Calculated properties

When intermetallic LaCaCu2Ga2 (#164) is calculated with LDA, the density of states within about 0.2 eV of the Fermi level is 0.869 states/eV per atom.
We ran PBEsol on the niobium aluminum tin carbide Nb4AlSnC2 (#187) and found that its density of states within about 0.2 eV of the Fermi level is 0.439 states/eV per atom, its shear modulus (Hill average) is 104.0 GPa, its Young's modulus (Hill average) is 260.3 GPa, its elastic constant C11 is 300.6 GPa, its elastic constant C12 is 94.93 GPa and its elastic constant C13 is 125.7 GPa.
When the yttrium indium bismuth oxide Y6InBiO2 (#225) (+1% uniaxial strain along [110], other dimensions held) is calculated with r2SCAN, the density of states within about 0.2 eV of the Fermi level is 0.899 states/eV per atom, the energy relative to the unstrained cell is 0.883 meV/atom and the uniaxial stress, positive in tension is 1.162 GPa.
We ran optB88-vdW on alpha-Sr2VO4 (I4/mmm) (+2% biaxial strain in the (001) plane) and found that its density of states within about 0.2 eV of the Fermi level is 0.405 states/eV per atom, its spin polarisation near the Fermi level is 84.82 % and its largest spin moment on one atom is 0.722 μB.
We ran LDA on intermetallic TaRhNi (#194) (remark: doubtful) and found that its density of states within about 0.2 eV of the Fermi level is 0.417 states/eV per atom.
When intermetallic Ti2CoAl3 (#123) is calculated with HISS, the density of states within about 0.2 eV of the Fermi level is 0.377 states/eV per atom, the shear modulus (Hill average) is 110.0 GPa, the Young's modulus (Hill average) is 262.6 GPa, the elastic constant C11 is 298.1 GPa, the elastic constant C12 is 59.02 GPa and the elastic constant C13 is 90.33 GPa.
We ran PBEsol on intermetallic Zr6CoIn2 (#189) and found that its density of states within about 0.2 eV of the Fermi level is 1.280 states/eV per atom, its shear modulus (Hill average) is 44.64 GPa, its Young's modulus (Hill average) is 117.8 GPa, its elastic constant C11 is 173.3 GPa, its elastic constant C12 is 85.46 GPa and its elastic constant C13 is 73.64 GPa.
We ran HISS+SOC on the palladium platinum boride PdPtB2 (#119) (at 4.5 GPa) and found that its density of states within about 0.2 eV of the Fermi level is 0.104 states/eV per atom.
When ordered Sn0.25Si0.75 (#187) (on the lattice of GeSi3) is calculated with r2SCAN, the density of states within about 0.2 eV of the Fermi level is 0.114 states/eV per atom.
When Ta3W (Pm-3n) is calculated with PBEsol, the density of states within about 0.2 eV of the Fermi level is 1.174 states/eV per atom.
We ran rSCAN on Ta2Ru3IrAl2 (P4mm) and found that its density of states within about 0.2 eV of the Fermi level is 0.484 states/eV per atom.
We ran r²SCAN+SOC on the tungsten ruthenium silicide WRu3Si4 (#146) (+1.5% shear strain between [11-20] and [1-100]) and found that its density of states within about 0.2 eV of the Fermi level is 0.522 states/eV per atom, its energy relative to the unstrained cell is 1.150 meV/atom and its shear stress is 1.830 GPa.
We ran HSE06 on SrAlO3 (Pm-3m) and found that its density of states within about 0.2 eV of the Fermi level is 0.448 states/eV per atom.
We ran r²SCAN+SOC on VMoSi2C4 (#156) (at 4 GPa) and found that its density of states within about 0.2 eV of the Fermi level is 0.424 states/eV per atom.
We ran AM05 on intermetallic Ti2AlAg (#123) and found that its density of states within about 0.2 eV of the Fermi level is 1.201 states/eV per atom and its mean Fermi velocity is 3.006 10⁵ m/s.
We ran SOGGA11 on intermetallic Mg2TaIn (#123) and found that its density of states within about 0.2 eV of the Fermi level is 0.422 states/eV per atom, its mean Fermi velocity is 4.761 10⁵ m/s, its shear modulus (Hill average) is 45.78 GPa, its Young's modulus (Hill average) is 113.0 GPa, its elastic constant C11 is 126.4 GPa and its elastic constant C12 is 57.25 GPa.
We ran mBEEF on Ta2TiNi (P4mm) (on the lattice of Zr2TiNi) and found that its density of states within about 0.2 eV of the Fermi level is 0.796 states/eV per atom and its mean Fermi velocity is 3.136 10⁵ m/s.
We ran WC on intermetallic Cr2Mn3Al (#123) and found that its density of states within about 0.2 eV of the Fermi level is 0.683 states/eV per atom.
We ran r2SCAN on TiMo5 (C2/m) and found that its density of states within about 0.2 eV of the Fermi level is 0.531 states/eV per atom, its Drude plasma energy (mean over directions) is 6.275 eV and its resistivity times mean free path, ρλ (mean over directions) is 8.788 10⁻¹⁶ Ω m².
We ran MVS on eta-AuSn4 (#68) (+3% uniaxial strain along [100], other dimensions held) and found that its density of states within about 0.2 eV of the Fermi level is 0.393 states/eV per atom.
We ran HISS on intermetallic Sc2Zn3Al (#8) and found that its density of states within about 0.2 eV of the Fermi level is 0.420 states/eV per atom.
When hcp Ti (+2% uniaxial strain along [0001], other dimensions held) is calculated with LDA, the density of states within about 0.2 eV of the Fermi level is 1.159 states/eV per atom, the mean Fermi velocity is 2.661 10⁵ m/s, the energy relative to the unstrained cell is 4.253 meV/atom and the uniaxial stress, positive in tension is 3.887 GPa.
We ran HSE06 on Pb3Si2 (R-3m) (on the lattice of Sn3Si2) and found that its density of states within about 0.2 eV of the Fermi level is 0.098 states/eV per atom.
When intermetallic NbPdGa (#187) is calculated with WC, the density of states within about 0.2 eV of the Fermi level is 0.710 states/eV per atom and the mean Fermi velocity is 2.642 10⁵ m/s.